{"compound": "CdMgZn2Te4", "space_group": "Pmm2, #25", "method": "PBE+D3(BJ)", "cell volume per atom [A^3/atom]": 31.5}
{"compound": "Ba2ZrSi2O8", "space_group": "P4bm, #100", "method": "TPSS", "remark": "doubtful", "m_h* (harmonic average over directions) [m0]": 3.193}
{"compound": "Ba3ZnP2S", "space_group": "P4/mmm, #123", "system": "at 0.5 GPa", "method": "PBE0", "calculated band gap [eV]": 1.60}
{"compound": "Ge4SiC3", "space_group": "P3m1, #156", "method": "DFT (PBE)", "ΔE_f [eV atom⁻¹]": 0.37}
{"compound": "CdMg4S4Te", "space_group": "R3m, #160", "system": "biaxial ε_∥ = -2%, (0001) plane", "method": "DFT (PBE)", "cell volume per atom [A^3/atom]": 24.8}
{"compound": "Sb2Se3", "space_group": "Pnma, #62", "system": "-0.75% strain applied along the [010] axis", "experimental value": "unstrained Sb2Se3 (Pnma): electron mass = 2.2 m_e", "method": "PBE+D3(BJ)", "remark": "doubtful: the k-points may have missed a band edge, or a crossing of bands", "effective mass of electrons [m0]": 0.22}
{"compound": "PbGe2SnTe5", "space_group": "P3m1, #156", "system": "under biaxial strain of +2% in the (0001) plane, other dimensions fixed", "method": "rev-vdW-DF2", "strain energy per atom [meV per atom]": 5.940, "average in-plane normal stress (+ tensile, − compressive) [GPa]": 1.605}
{"compound": "Co2Cu3", "space_group": "R-3m, #166", "method": "r2SCAN meta-GGA", "electronic density of states near the Fermi level (within about 0.2 eV) [states/eV per atom]": 0.553, "spin polarisation of the electronic states near the Fermi level [%]": -49.93, "max. atomic spin moment m_s [Bohr magnetons]": 1.958}
{"compound": "ordered Al0.5In0.5N", "space_group": "R-3m, #166", "experimental value": "Al0.5In0.5N (alloy, wurtzite, P63mc): optical gap = 2.56 eV (film, sputtered on sapphire, degenerate n-type 10^20-10^21 cm-3, Burstein-Moss shifted)", "method": "TPSS", "calculated minimum direct energy gap [eV]": 2.139}
{"compound": "NbMo3Se8", "space_group": "Pmm2", "system": "-1.5% biaxial strain in the (001) plane", "method": "r2SCAN+D3(BJ)", "cell volume per atom [A^3/atom]": 20.2}
{"compound": "ordered Mg0.5Zn0.5Se", "space_group": "P3m1, #156", "method": "DFT (PBEsol)", "relative total energy (R-3m phase taken as zero) [meV per atom]": -106.7}
{"compound": "ScInO3", "space_group": "Cc", "method": "MACE-MPA-0 (machine-learned potential)", "B_0 [GPa]": 151}